Simulation summary

compound, space group, method, electronic density of states near the Fermi level (within about 0.2 eV) [states/eV per atom]
C4 Nb1 Ti1 W2, #25, LAK, 0.503